{"compound": "amorphous SiO2 surface bearing 4.1 OH groups per nm²", "system": "reaction [C2H3O2]* + Ru(cymene)(chd) → [C2H3O2]Ru(cymene)* + chd (Ru(cymene)(chd) = (1,3-cyclohexadiene)(p-cymene)ruthenium) at a full inhibitor layer of acetic acid (bound by AcOH + OH* → C2H3O2* + H2O; 3.4 per nm²), surface cell area 1.45 nm², p = 10 Pa", "method": "transition-state theory on r2SCAN+rVV10", "remark": "not checked against measurements; from a constrained structure, not a true saddle; one patch of a glass that a learned potential made; the products lie above the transition state; the slab has a lower form; with estimated vibrations", "activation energy for reaction out of the adsorbed state from the Arrhenius equation at 250 °C [eV]": 3.03, "log10 of the first-order pre-exponential factor for reaction of the adsorbed species in s⁻¹ at 250 °C": 12.2, "log10 of the first-order rate constant for reaction of the adsorbed species, in s⁻¹, at 250 °C": -16.9, "log10 of the reactive sticking coefficient at 250 °C": -31.2}